r2SCAN meta-GGA gives a tetragonal Cs2Au(110) slab [P42/mnm] (slab: large) an adsorption energy of OH by r2SCAN of -1.44 eV.
r2SCAN meta-GGA predicts that an orthorhombic AgPd3S4(021) slab [Cmmm] (slab: large) has an adsorption energy of OH by r2SCAN of 0.47 eV, an adsorption energy of OOH by r2SCAN of 3.81 eV and an adsorption energy of OH less that of OOH by r2SCAN of -3.34 eV.
r2SCAN meta-GGA gives the (0001) surface of Cs2Pd9Pt4Rh2Te30 [P-31m] (slab: large) an adsorption energy of OH by r2SCAN of 0.55 eV, an adsorption energy of OOH by r2SCAN of 3.54 eV and an adsorption energy of OH less that of OOH by r2SCAN of -2.99 eV.
r2SCAN meta-GGA predicts that a cubic LiCu6O8(111) slab [Fm-3m] (slab: large) has an adsorption energy of OH by r2SCAN of 0.89 eV, an adsorption energy of H2O by r2SCAN of -0.52 eV and an adsorption energy of OH less that of H2O by r2SCAN of 1.41 eV.
r2SCAN meta-GGA gives the (001) surface of RbPd2Te2 [I4/mmm] (slab: large) an adsorption energy of OH by r2SCAN of 0.42 eV, an adsorption energy of OOH by r2SCAN of 3.57 eV and an adsorption energy of OH less that of OOH by r2SCAN of -3.16 eV.
r2SCAN meta-GGA gives an orthorhombic Ti3AlGeSi4(133) slab [Cmc21] (slab: large) an adsorption energy of OH by r2SCAN of -1.70 eV.
r2SCAN meta-GGA predicts that a hexagonal TiBeSi(10-12) slab [P63/mmc] has an adsorption energy of OH by r2SCAN of -2.33 eV, an adsorption energy of Cl by r2SCAN of -2.49 eV and an adsorption energy of Cl less that of OH by r2SCAN of -0.16 eV.
r2SCAN meta-GGA predicts that an orthorhombic CoNi9(010) slab [Cmc21] has an adsorption energy of OH by r2SCAN of -0.77 eV.
r2SCAN meta-GGA gives a tetragonal TiCuGe(112) slab [I4/mmm] (slab: large) an adsorption energy of OH by r2SCAN of -0.89 eV.
r2SCAN meta-GGA predicts that a tetragonal CuBe3(101) slab [P-4m2] has an adsorption energy of OH by r2SCAN of -2.12 eV, an adsorption energy of Cl by r2SCAN of -1.82 eV and an adsorption energy of Cl less that of OH by r2SCAN of 0.30 eV.
r2SCAN meta-GGA predicts that the (100) surface of SrSi8As3 [C2/m] has an adsorption energy of OH by r2SCAN of -2.79 eV.
r2SCAN meta-GGA gives the (100) surface of La6(NH2)2As5 [P21/c] an adsorption energy of OH by r2SCAN of -2.03 eV, an adsorption energy of H2O by r2SCAN of -0.54 eV and an adsorption energy of OH less that of H2O by r2SCAN of -1.50 eV.